Computed values

Compound, Space group, Case, Method, Result
Pb2BiTaO6, Amm2, +1% biaxial strain in the (001) plane, GGA-PBEsol, "hole mass (harmonic mean over directions) 0.581 m_e; energy relative to the unstrained cell 1.256 meV/atom; mean in-plane stress, positive in tension 1.263 GPa"
HfZrSe4, P21/m, "-3% uniaxial strain along [100], other dimensions held", GGA-PBEsol, hole mass (harmonic mean over directions) 0.255 m_e